DFT results

Q: What does r2SCAN give for CuInW2O8 (space group C2/c) (at 300 K)?
A: The median speed (heat carriers along the best direction) is 1.9 km/s and the median lifetime (heat carriers along the best direction) is 7.6 ps.

Task: estimate the r2SCAN result for AgMgPt2O6 (space group Cmmm) (at 300 K).
Answer: median speed (heat carriers along the worst direction) 2.1 km/s and median lifetime (heat carriers along the worst direction) 16 ps

Task: estimate the r²SCAN+U+rVV10 result for low-temperature chromic iodide (at 600 K).
Answer: median speed (heat carriers along the worst direction) 1.0 km/s and median lifetime (heat carriers along the worst direction) 12 ps

Q: What does r2SCAN give for strontium metavanadate (space group Pnma) (at 300 K)?
A: The median speed (heat carriers along the best direction) is 2.3 km/s and the median lifetime (heat carriers along the best direction) is 3.1 ps.

Q: What does r2SCAN give for BaZnBe2(BO3)2F2 (space group P-3) (at 300 K)?
A: The median speed (heat carriers along the worst direction) is 1.8 km/s and the median lifetime (heat carriers along the worst direction) is 7.7 ps.

Q: What does r²SCAN+rVV10 give for ZrTeSe4 (space group P2/m) (at 300 K)?
A: The median speed (heat carriers along the worst direction) is 1.3 km/s and the median lifetime (heat carriers along the worst direction) is 51 ps.

Task: estimate the r²SCAN+rVV10 result for Mo2Se3S (space group P-6m2) (at 300 K).
Answer: median speed (heat carriers along the best direction) 2.7 km/s and median lifetime (heat carriers along the best direction) 35 ps

Task: estimate the r2SCAN result for CsPdAlF6 (space group Pnma) (at 300 K).
Answer: median speed (heat carriers along the best direction) 1.8 km/s and median lifetime (heat carriers along the best direction) 0.60 ps

Task: estimate the r²SCAN+rVV10 result for ordered Ge0.5Si0.5As0.5P0.5 (space group P3m1) (at 600 K).
Answer: median speed (heat carriers along the best direction) 2.5 km/s and median lifetime (heat carriers along the best direction) 30 ps

Task: estimate the r²SCAN+rVV10 result for GeSeS (space group P2_1/c) (at 600 K).
Answer: median speed (heat carriers along the best direction) 1.5 km/s and median lifetime (heat carriers along the best direction) 7.4 ps

Task: estimate the r²SCAN+U result for BaFeRhO6 (space group P312) (at 600 K).
Answer: median speed (heat carriers along the worst direction) 1.9 km/s and median lifetime (heat carriers along the worst direction) 5.9 ps

Q: What does r2SCAN give for B19 WIr (at 600 K)?
A: The median speed (heat carriers along the best direction) is 1.5 km/s and the median lifetime (heat carriers along the best direction) is 15 ps.

Q: What does r2SCAN give for YGe3 (space group Cmcm) (at 300 K)?
A: The median speed (heat carriers along the worst direction) is 2.7 km/s and the median lifetime (heat carriers along the worst direction) is 26 ps.

Task: estimate the r²SCAN+rVV10 result for BiCuO2 (space group P21/m) (at 300 K).
Answer: median speed (heat carriers along the worst direction) 1.2 km/s and median lifetime (heat carriers along the worst direction) 29 ps

Task: estimate the r2SCAN result for KYSiS4 (space group P2_1) (at 600 K).
Answer: median speed (heat carriers along the worst direction) 1.5 km/s and median lifetime (heat carriers along the worst direction) 4.4 ps

Q: What does r²SCAN+rVV10 give for SnTeSe (space group C2/m) (at 600 K)?
A: The median speed (heat carriers along the worst direction) is 0.96 km/s and the median lifetime (heat carriers along the worst direction) is 20 ps.

Q: What does r2SCAN give for SrSnS3 (space group Cmcm) (at 300 K)?
A: The median speed (heat carriers along the best direction) is 2.1 km/s and the median lifetime (heat carriers along the best direction) is 7.4 ps.

Task: estimate the r²SCAN+rVV10 result for ScHBrCl (space group P6_3mc) (at 600 K).
Answer: median speed (heat carriers along the worst direction) 1.8 km/s and median lifetime (heat carriers along the worst direction) 12 ps

Q: What does r²SCAN+rVV10 give for In3AsS3 (space group Cm) (at 300 K)?
A: The median speed (heat carriers along the worst direction) is 1.1 km/s and the median lifetime (heat carriers along the worst direction) is 24 ps.

Q: What does r²SCAN+rVV10 give for MnSnS3 (space group Pnma) (at 300 K)?
A: The median speed (heat carriers along the worst direction) is 1.6 km/s and the median lifetime (heat carriers along the worst direction) is 17 ps.

Task: estimate the r2SCAN result for matlockite-type gadolinium oxide chloride (at 600 K).
Answer: median speed (heat carriers along the best direction) 2.2 km/s and median lifetime (heat carriers along the best direction) 1.7 ps

Q: What does r²SCAN+rVV10 give for PbSb2Te4 (space group R-3m) (at 300 K)?
A: The median speed (heat carriers along the worst direction) is 0.92 km/s and the median lifetime (heat carriers along the worst direction) is 32 ps.

Q: What does r2SCAN give for La2NHTe (space group I-4m2) (at 600 K)?
A: The median speed (heat carriers along the worst direction) is 1.5 km/s and the median lifetime (heat carriers along the worst direction) is 7.3 ps.

Q: What does r²SCAN+rVV10 give for YPaS4 (space group C2/m) (at 300 K)?
A: The median speed (heat carriers along the best direction) is 2.5 km/s and the median lifetime (heat carriers along the best direction) is 15 ps.

Task: estimate the r²SCAN+rVV10 result for ordered W0.75Mo0.25S2 (space group P-6m2) (at 600 K).
Answer: median speed (heat carriers along the worst direction) 1.4 km/s and median lifetime (heat carriers along the worst direction) 82 ps

Q: What does r2SCAN give for AlVMoO7 (space group Pnma) (at 600 K)?
A: The median speed (heat carriers along the best direction) is 3.2 km/s and the median lifetime (heat carriers along the best direction) is 0.69 ps.

Task: estimate the r2SCAN result for SrPt2O6 (space group P-31m) (at 300 K).
Answer: median speed (heat carriers along the worst direction) 1.2 km/s and median lifetime (heat carriers along the worst direction) 16 ps

Task: estimate the r2SCAN result for CaZnSi2O6 clinopyroxene (at 600 K).
Answer: median speed (heat carriers along the best direction) 2.6 km/s and median lifetime (heat carriers along the best direction) 0.75 ps

Task: estimate the r²SCAN+rVV10 result for indium(II) selenide (space group C2/m) (at 600 K).
Answer: median speed (heat carriers along the best direction) 1.5 km/s and median lifetime (heat carriers along the best direction) 10 ps

Task: estimate the r²SCAN+rVV10 result for NbO2I (space group Pnma) (at 600 K).
Answer: median speed (heat carriers along the worst direction) 1.5 km/s and median lifetime (heat carriers along the worst direction) 36 ps

Task: estimate the r²SCAN+rVV10 result for AlSiAsS (space group P3m1) (at 300 K).
Answer: median speed (heat carriers along the worst direction) 1.4 km/s and median lifetime (heat carriers along the worst direction) 88 ps

Q: What does r²SCAN+rVV10 give for Ta2Se (space group P4/nmm) (at 300 K)?
A: The median speed (heat carriers along the worst direction) is 1.3 km/s and the median lifetime (heat carriers along the worst direction) is 110 ps.